First-principles data

When a Pt-on-Co substitution in V₂Mn₃CoSi₂ [R3m] (1 in 4) is calculated with DFT-PBEsol, the density of states within about 0.4 eV of the Fermi energy is 0.558 states/eV per atom.

When a Si-on-As substitution in luzonite Cu₃AsS₄ (1 in 4) is calculated with DFT (LDA), the density of states within about 0.4 eV of the Fermi energy is 0.328 states/eV per atom.